Simulation summary

r2SCAN-D4/SMD//B3LYP-D4 run on the aqueous oxidation of the Si-Ge bond of SiH-Ge at a corner of a ten-atom cage cut from silicon and capped with H, as on a (111) face, with Si elsewhere (a cluster model of SiGe) by peracetic acid, 3 further explicit waters, etchant at 1 mol/L, one-step oxidation (remark: this method missed its lab check; ωB97M-V's barriers for Ge and SiGe are far above those from measured etch rates) finished: Gibbs energy of activation at 25 °C taken as the largest increase from the reactants or any preceding minimum = 79.8 kJ mol⁻¹, base-10 logarithm of the per-bond Eyring rate in s⁻¹ at 25 °C and an etchant concentration of 1 mol L⁻¹ = -1.2
PBE0-D3(BJ)/SMD//B3LYP-D4 run on aqueous oxidation of the Si-Si bond of SiF3-SiH2CH3 (a cluster model of carbon-doped silicon) by H2O2, with 3 extra water molecules treated explicitly, 1 mol L⁻¹ etchant, oxidation via a multistep mechanism (remark: this method missed its lab check) finished: Gibbs energy of activation at 25 °C taken as the largest increase from the reactants or any preceding minimum = 57.5 kJ mol⁻¹, base-10 logarithm of the per-bond Eyring rate in s⁻¹ at 25 °C and an etchant concentration of 1 mol L⁻¹ = 2.7
LC-ωPBE-D3(BJ)/SMD//B3LYP-D4 run on aqueous cleavage of the Ge-Si bond of Ge(OH)2-Si on an edge of a ten-atom cage cut from silicon and capped with H, as on a (100) face, with Si elsewhere (a cluster model of SiGe) by HF, 3 further explicit waters, etchant at 1 mol/L, a second alternative to the lowest path found, direct path with no adduct (remark: this method missed its lab check; ωB97M-V's barriers for Ge and SiGe are far above those from measured etch rates) finished: Gibbs energy of activation at 25 °C taken as the largest increase from the reactants or any preceding minimum = 150.2 kJ mol⁻¹
PBE0-D3(BJ)/SMD//B3LYP-D4 run on the aqueous cleavage of the Si-C bond of SiF3-CH2SiH3 (a cluster model of SiC or SiCO) by two HF, 3 further explicit waters, etchant at 1 mol/L, its parts already together, associative path (remark: this method missed its lab check) finished: Gibbs energy of activation at 25 °C taken as the largest increase from the reactants or any preceding minimum = 140.7 kJ mol⁻¹, log₁₀(k_TST/s⁻¹) per bond (25 °C, [preassociated etchant] = 1 M) = -11.9